- N$_2$TaV (P321, no. 150): r2SCAN meta-GGA volume 10 Å³ per atom